Relaxed structures from a DFT study of the etch step *La + *OH + HF(g) → *La-F + H2O(g) (HF turning OH into H2O) on hydroxylated hexagonal La2O3(0001), with 10.0 OH per nm²

They can include metastable forms, forms that only their symmetry keeps from distorting, and reference structures, such as a clean host or a free molecule. Many lattices were held, and may come from another functional. Learned potentials proposed many of the starting structures, and made any amorphous part.

A slab (1 F, 11 H, 36 La and 59 O atoms), relaxed in r2SCAN+rVV10 with the first 45 atoms held:
107
Lattice="11.7859 0 0 -5.893 10.2069 0 0 0 27.5" pbc="T T F"
O 1.963 1.134 6
O 5.891 1.134 6
O 9.82 1.134 6
O -0.001 4.536 6
O 3.927 4.536 6
O 7.856 4.536 6
O -1.966 7.938 6
O 1.963 7.938 6
O 5.891 7.938 6
La -0.001 2.267 6.603
La 3.928 2.267 6.603
La 7.856 2.267 6.603
La -1.965 5.67 6.603
La 1.963 5.67 6.603
La 5.892 5.67 6.603
La -3.93 9.072 6.603
La -0.001 9.072 6.603
La 3.928 9.072 6.603
O 3.926 0 8.106
O 7.855 0 8.106
O 11.784 0 8.106
O 1.962 3.402 8.106
O 5.891 3.402 8.106
O 9.82 3.402 8.106
O -0.002 6.805 8.106
O 3.926 6.805 8.106
O 7.855 6.805 8.106
La 1.96 1.131 9.585
La 5.888 1.131 9.585
La 9.817 1.131 9.585
La -0.005 4.533 9.585
La 3.924 4.533 9.585
La 7.853 4.533 9.585
La -1.969 7.936 9.585
La 1.96 7.936 9.585
La 5.888 7.936 9.585
O -0.004 2.265 10.241
O 3.924 2.265 10.241
O 7.853 2.265 10.241
O -1.968 5.668 10.241
O 1.96 5.668 10.241
O 5.889 5.668 10.241
O -3.933 9.07 10.241
O -0.004 9.07 10.241
O 3.924 9.07 10.241
O 5.874 1.047 12.003
O 1.888 1.155 12.038
O 9.895 1.185 12.038
O 5.882 7.929 11.966
O 3.969 4.567 12.118
O 7.778 4.569 12.083
O -1.906 7.876 12.13
O 1.94 7.901 12.123
O -0.002 4.558 12.253
La 3.902 2.204 12.681
La 7.847 2.206 12.688
La -2.065 5.627 12.746
La 5.889 5.777 12.728
La -3.961 9.07 12.738
La 0.009 9.078 12.666
La 3.979 9.118 12.749
La 0 2.247 12.798
La 2.036 5.645 12.751
O 5.831 2.738 14.237
O 6.044 9.862 14.245
O 8.176 0.24 14.343
O 2.47 3.154 14.332
O -4.034 7.127 14.297
O 4.018 7.314 14.348
O 3.622 0.112 14.401
O 9.153 3.24 14.357
H 5.871 3.625 14.681
O 0.067 8.678 15.007
O -1.657 5.827 15.117
O 1.742 5.787 15.144
O 5.834 5.178 15.22
O -0.117 2.347 15.349
La 1.897 1.248 15.693
La 5.903 7.806 15.733
La 5.87 0.761 15.825
La 8.058 4.71 15.811
La 9.6 1.391 15.857
La 3.679 4.541 15.858
La -2.007 7.998 15.874
La 2.11 7.966 15.918
La -0.002 4.614 16.18
O 4.122 2.223 16.729
O 7.377 2.507 16.754
O 4.385 9.432 16.809
O -4.106 9.368 16.884
O 3.895 6.582 17.244
F 1.755 10.021 17.211
O 7.938 6.654 17.314
O 0.111 6.877 17.283
O 1.847 3.545 17.422
O -1.923 3.623 17.394
O -1.188 9.615 17.509
H 3.916 2.236 17.669
H 7.5 2.307 17.688
H -4.067 8.828 17.681
H 4.049 9.29 17.7
H -0.046 7.452 18.042
H -1.938 10.019 17.958
H 3.879 6.608 18.206
H 9.646 3.622 18.331
H -3.764 6.534 18.265
H 1.885 3.521 18.382
